First-principles data

r2SCAN+rVV10//PBE0-D3(BJ) gives the gas-phase reaction RuOF2 → RuOF + F (remark: not checked against measurements; a ground state's spin is unsure) a molar reaction enthalpy at 298 K of 449.4 kJ mol⁻¹.